[PBEsol+DMFT] Ti3C2N (C2/m), Zr_Ti (site 2 of 2), 1 in 15: largest long-lived d-shell local moment in the paramagnetic state = 0.064 Bohr magnetons, largest equal-time local magnetic moment of any d shell = 1.483 Bohr magnetons
[r2SCAN+SOC] Hf4TiW (Amm2): computed Eg = 0.0 eV
[DFT (PBEsol)] BaGa2Se4 (Cccm), P substituting for Se (site 1 of 2), 1 in 16: substitution energy = 2.3 eV
[SevenNet-l3i5+D3(BJ) (machine-learned potential)] Sr2CN2F2 (P-3m1): ΔEf = -2.3 eV per atom
[DFT (PBEsol)] cubic TiS2, Cu_Ti, 25% Cu: computed gap between the highest occupied and lowest unoccupied levels = 0.000 eV
[DFT (r2SCAN)] Zr3Se(100) surface (I-4), 11.0 Å film: WF = 3.2 eV
[r2SCAN+rVV10] BaCaPt (P4/nmm), (100) surface, 11.8 Å film: surface formation energy = 0.6 J m⁻²
[TASK] Nb3Au2 (I4/mmm), Ru_Nb (next to 2 Au and 12 Nb), 1 in 15: D(E) averaged from about 0.4 eV below to about 0.4 eV above EF = 0.576 states/eV per atom
[hybrid DFT (HSE06)] Cd5S2Se3 (I-4m2), (100) surface, 4.2 Å film: mean nearest-neighbour (NN) spacing = 2.519 angstrom, film thickness (nucleus to nucleus) = 2.914 angstrom, min. internuclear distance = 2.453 angstrom
[r2SCAN+SOC] YCu3Al2 (Cmcm), Zr_Y, 1 in 4 (remark: doubtful: it includes the strain energy of another functional's geometry): substitution energy = 0.8 eV
[LAK] Hf3Si3N8 (C2), Ga_Si (site 2 of 2), 1 in 6: total spin magnetic moment of the cell = 1 Bohr magnetons, highest spin magnetic moment among all atomic sites = 0.206 Bohr magnetons
[DFT (r2SCAN)] Mn2Fe(001) surface (C2/m), 11.2 Å film: WF = 4.9 eV
[DFT (r2SCAN)] K3Ag3Sb2 (R-3m), Ge_Sb, 1 in 8: unit-cell edge length a = 6.136 angstrom, c = 22.63 angstrom, ⟨dNN⟩ (dopant site, 3-fold coordination) = 2.596 angstrom, ΔV/V (per-atom volumes) = -1.090 %
[DFT-LDA] In2Se2S3 (C2/m) (remark: doubtful: it includes the strain energy of another functional's geometry): formation energy referenced to the C2/m phases of In2Se5 and In2S5 = -6.594 meV atom⁻¹
[HSE12] Ta2Ni3Ge(10-10) surface (P6_3/mmc), 8.4 Å film: WF = 4.4 eV
[DFT (PBEsol)] AuAg2Sn4(001) surface (C2/m), 16.6 Å film: D(E) averaged from about 0.2 eV below to about 0.2 eV above EF = 0.408 states/eV per atom
[hybrid DFT (HSE06)] Nb4VN5 (P-6m2), H substituting for N (site 2 of 3), 1 in 20: substitution energy = 4.8 eV
[DFT (PBEsol)] YMn2PN (Cmcm) (remark: doubtful: it relaxed to a cell whose proportions differ from the given one's by over 8%): incompressibility = 211 GPa
[HISS] rhombohedral Bi, Ta_Bi, 1 in 32 (remark: doubtful): D(E) averaged from about 0.4 eV below to about 0.4 eV above EF = 0.295 states/eV per atom
[r2SCAN+SOC] TaMo (P4/nmm), (100) surface, 9.6 Å film (remark: doubtful): D(E) averaged from about 0.2 eV below to about 0.2 eV above EF = 0.888 states/eV per atom
[DFT-LDA] CaOCl (C2/m) (remark: doubtful: it includes the strain energy of another functional's geometry): ΔEf = -2.5 eV per atom
[hybrid DFT (HSE06)] Rh2Si (Pnma), Sn_Si, 1 in 8: substitution energy = 1.7 eV
[HSEsol] PtPdTe4, film with its surfaces parallel to the (110) planes, about 12 Å thick (on the ordered crystal's own axes) (remark: doubtful: this k-mesh is coarse for a metal): WF = 4.9 eV
[hybrid DFT (HSE06)] ordered CaZn2In0.5Ga1.5 (P-4m2), Mg_In, 1 in 4 (remark: doubtful): substitution energy = 0.2 eV
[DFT (PBEsol)] ordered SrNiSn0.5Si0.25Ge1.25 (Cm): atomic volume = 20 A^3/atom
[DFT (r2SCAN)] Zr2S3 (R-3), Sc_Zr (site 2 of 3), 1 in 16: substitution energy = -0.9 eV
[r2SCAN+D3(BJ)] Ta2WGe3Si3 (C2), (001) surface, 19.8 Å film: D(E) averaged from about 0.2 eV below to about 0.2 eV above EF = 0.441 states/eV per atom
[MS-B86bl] CaMg8Al4 (C2/m), neutral Mg_i, 26-atom cell, from the pure elements (remark: doubtful: it includes the strain energy of another functional's geometry): E_f = 2.2 eV
[optB88-vdW] Fe4CoNi11 (P4/mmm) (remark: doubtful: it includes the strain energy of another functional's geometry): ΔEf = -0.1 eV per atom
[DFT (r2SCAN)] TiPtAl5 (P4/mmm), neutral V_Al (12-fold site), 28-atom cell: average outward displacement of the defect's nearest neighbors = -0.041 angstrom, largest displacement magnitude among host-lattice atoms = 0.155 angstrom
[SCAN+rVV10] tiemannite (HgSe), Ni_Hg, 1 in 16 (remark: doubtful: it includes the strain energy of another functional's geometry): substitution energy = 0.4 eV
[DFT (r2SCAN)] PdAsO4(110) surface (I4_1md), 6.9 Å film: mean nearest-neighbour (NN) spacing = 1.829 angstrom, film thickness (nucleus to nucleus) = 6.378 angstrom, min. internuclear distance = 1.721 angstrom